orthorhombic TiTa2CN2 in Ama2, orthorhombic / hybrid DFT (HSE06) / formation energy: -0.99 eV per atom
tetragonal Al4InSb5 in I-4, tetragonal / MACE-MPA-0 (machine-learned potential) / formation energy: -0.16 eV per atom
NiGa2S4 in I-4 / DFT-PBEsol / formation energy: -0.53 eV per atom
InGa4Al3As8 in R3m / SCAN+rVV10 (remark: doubtful: it includes the strain energy of another functional's geometry) / formation energy: -0.42 eV per atom
W2MoC3 in Cm / hybrid DFT (HSE06) / formation energy: -0.21 eV per atom
orthorhombic Zn3CaMgO5 in Imm2, orthorhombic / hybrid DFT (HSE06) (remark: doubtful: it includes the strain energy of another functional's geometry) / formation energy: -1.98 eV per atom
monoclinic PbTl2I2Cl2 in Cm, monoclinic / DFT-PBEsol / formation energy: -0.89 eV per atom
orthorhombic AgRb3I2 in Immm, orthorhombic / LAK (remark: doubtful: it includes the strain energy of another functional's geometry) / formation energy: -1.24 eV per atom
monoclinic PdKRb2Cl5F in Cm, monoclinic / r²SCAN+SOC / formation energy: -1.73 eV per atom
rhombohedral GaYSc2N4 in R3m, rhombohedral / DFT (LDA) (remark: doubtful: it includes the strain energy of another functional's geometry) / formation energy: -1.70 eV per atom
CdZrO3 in Pnma / r²SCAN+D3(BJ)-ATM / formation energy: -2.74 eV per atom
tetragonal Sn8RuMn3 in P422, tetragonal / DFT (r2SCAN) / formation energy: -0.04 eV per atom